DFT results

Cl_{Se} in AuTlSe (space group #12) (1 in 12) was studied in r²SCAN, where its unit cell dimension a equals 10.71 Å, its lattice parameter b equals 6.682 Å, its lattice parameter c equals 5.590 Å, its average distance from the dopant site to its 2 nearest neighbors equals 2.412 Å and its change in cell volume per atom equals -0.766 %.
Within rev-vdW-DF2, IrTi4Zr (space group #12) is found to have a calculated E_g of 0.00 eV.
Within HSE06, Al7Ga5 (space group #12) (remark: doubtful: it includes the strain energy of another functional's geometry) is found to have a ΔE_f of 0.06 eV atom⁻¹.
Hg_{Al} (site 2 of 3) in Al3In2ScN6 (space group #8) (1 in 9) was studied in r²SCAN, where its ΔE_sub equals 7.01 eV.
The (11-20) surface of CsCeS2 (space group R-3m) (4.2 Å film) was studied in rMS-RPBEl, where its E_vac − E_VBM equals 2.41 eV.
Within rVV10, a 2D sheet of Mo3S2Se3Te (space group #8) (2 layers) is found to have an energy of cleavage of 0.52 J/m^2.
The (010) surface of Mo3GeSi5 (space group Imm2) (4.8 Å film) was studied in r²SCAN, where its density of states N(E) averaged over approximately E_F ± 0.2 eV equals 0.848 states/eV per atom.
Within HSEsol, the (11-20) surface of In2Al3P5 (space group R3m) (4.0 Å film) is found to have an electron affinity of 3.50 eV.
Within PBEsol, V_{Te}^{0} (5-fold site) in beta-TeI (space group #12) (24-atom cell) (remark: doubtful: the k-points may have missed a band edge, or a crossing of bands) is found to have a calculated E_LUMO − E_HOMO of 0.051 eV.
The (100) surface of ZnCaSrAs2 (space group #36) (8.5 Å film) was studied in HSE06, where its calculated E_g equals 1.11 eV.
V_{V}^{0} in Cr2WV (space group #123) (32-atom cell, from the pure elements) was studied in PBEsol, where its E_form equals 4.62 eV.
Within LDA, Cd4MgSeTe4 (space group #8) is found to have an electron effective mass m* of 0.07 m₀.
Within MACE-MPA-0 (machine-learned potential), V_{Zn}^{0} in GaZn2Rh (space group #123) (32-atom cell, from the pure elements) is found to have an E_form of 0.40 eV.
C_{i}^{0} in MgB2C2 (space group #58) (60-atom cell) was studied in LDA (remark: doubtful: the moment doesn't fit the electron count, so bands are partly filled on this k-mesh), where its net μ_spin per cell equals 0.674 Bohr magnetons and its largest atomic spin magnetic moment equals 0.107 Bohr magnetons.
Within HSEsol, Bi substituting for Nb (site 1 of 2) in ZrNb2MoS8 (space group P3m1) (1 in 6) (remark: doubtful) is found to have a net μ_spin per cell of 3.779 Bohr magnetons.
V_{O}^{0} in Rb3OI (space group #194) (30-atom cell) was studied in DD-r2SCANH (remark: doubtful), where its calculated maximum gap around the Fermi energy equals 2.003 eV and its net μ_spin per cell equals 0.000 Bohr magnetons.